formula	space group	system	theory	result
trigonal SnIn4Te7 (tin indium telluride)	P-3m1	with the lattice vectors of SnSb4Te7	r2SCAN+rVV10	electronic density of states near the Fermi level (within about 0.4 eV) 0.295 states/eV per atom
La8Se3O	Cm	-	PBEsol	electronic density of states near the Fermi level (within about 0.4 eV) 1.280 states/eV per atom; alloy formation enthalpy from the P63mc parent compounds La2O and La2Se 32.66 meV per atom
tetragonal TiZrGe (titanium zirconium germanide)	P4/nmm	-	LDA	electronic density of states near the Fermi level (within about 0.4 eV) 0.841 states/eV per atom
NbPd3	Fmmm	-	HSE06	electronic density of states near the Fermi level (within about 0.4 eV) 0.351 states/eV per atom
hexagonal TiNiGe (titanium nickel germanide)	P-62m	-	PBEsol	electronic density of states near the Fermi level (within about 0.4 eV) 0.704 states/eV per atom; isotropic shear modulus μ (Hill approximation) 86.82 GPa; Hill Young's modulus EH 223.6 GPa; elastic stiffness c11 272.6 GPa; elastic stiffness c12 118.7 GPa; elastic stiffness c13 133.8 GPa
tetragonal intermetallic Ba2Y2LiAg3	I4mm	-	r2SCAN+SOC	electronic density of states near the Fermi level (within about 0.4 eV) 0.837 states/eV per atom; alloy formation enthalpy from the P4/mmm parent compounds BaYAg2 and BaYLi2 -10.28 meV per atom
SrGaB2S6	R-3	-	r2SCAN	electronic density of states near the Fermi level (within about 0.4 eV) 0.638 states/eV per atom; frequency of the highest optical mode at Γ in the computed cell 810.1 cm^-1
trigonal C1 N1 Zr2	P3m1	with the lattice vectors of Ti2CN	r2SCAN	electronic density of states near the Fermi level (within about 0.4 eV) 0.195 states/eV per atom
orthorhombic As3 Cs4 Mg2 P1 Pb2	Fmm2	with the lattice vectors of Cs4Mg2Cd2As3P	PBEsol	electronic density of states near the Fermi level (within about 0.4 eV) 0.261 states/eV per atom
AlB2-type YB2	-	-	PBEsol	electronic density of states near the Fermi level (within about 0.4 eV) 0.354 states/eV per atom
hexagonal TaB2	-	-	r2SCAN	electronic density of states near the Fermi level (within about 0.4 eV) 0.321 states/eV per atom; polarization-averaged intraband plasma energy 9.326 eV; basal-plane Drude plasma energy ħω_p 9.195 eV; c-axis Drude plasma frequency 9.582 eV; directionally averaged resistivity–mean free path product 5.763 10⁻¹⁶ Ω m²; ab-plane ρ × λ 5.849 10⁻¹⁶ Ω m²